At the RPBE level, bulk diffusion of Ir in Rh (remark: the same calculation in r2SCAN missed its lab check) shows a Q$_{d}$, including any defect formation of 3.78 eV.

According to r2SCAN, bulk diffusion of Sn in Ir (remark: this method missed its lab check) has a Q$_{d}$, including any defect formation of 3.88 eV.

At the PBEsol level, platinum interfacial diffusion at the coincidence-lattice interface of Cu(111) against Ta-terminated WC-type TaN(0001) (domain-matched at 4:3 surface unit cells, 30° twist, TaN carrying strains of -0.6% and -0.6%) (remark: the same calculation in r2SCAN missed its lab check; an idealized interface; may depend on the cell's width) shows an Arrhenius activation energy for diffusion along [$\bar{1}$01], including any point-defect formation term of 1.52 eV, an Arrhenius activation energy for diffusion along [1$\bar{2}$1], including any point-defect formation term of 1.52 eV, an activation energy in the easiest direction minus the bulk value of -0.91 eV and an E$_{a}$,gb(min) − E$_{a}$,bulk + ΔE$_{seg}$ of -1.34 eV.

At the RPBE level, S diffusion along the Σ11 (332)[1-10] symmetric tilt grain boundary in fcc Cu (remark: the same calculation in r2SCAN missed its lab check) shows an Arrhenius activation energy for diffusion along [1$\bar{1}$0], including any point-defect formation term of 0.53 eV, an Arrhenius activation energy for diffusion along [11$\bar{3}$], including any point-defect formation term of 1.12 eV, an activation energy in the easiest direction minus the bulk value of -0.75 eV and an E$_{a}$,gb(min) − E$_{a}$,bulk + ΔE$_{seg}$ of -1.33 eV.

At the r2SCAN level, Y diffusion in bulk hcp Ru (remark: this method missed its lab check) shows a Q$_{d}$, including any defect formation of 4.32 eV.

At the PBEsol level, lateral Zn diffusion within the coincidence-lattice interface of Cu(111) on N-terminated TiN(111) (domain-matched at 4:3 surface unit cells, 30° twist, TiN carrying strains of -2.4% and -2.4%) (remark: the same calculation in r2SCAN missed its lab check; an idealized interface) shows an Arrhenius activation energy for diffusion along [$\bar{1}$01], including any point-defect formation term of 0.98 eV, an Arrhenius activation energy for diffusion along [1$\bar{2}$1], including any point-defect formation term of 0.98 eV, an activation energy in the easiest direction minus the bulk value of -1.03 eV and an E$_{a}$,gb(min) − E$_{a}$,bulk + ΔE$_{seg}$ of -1.05 eV.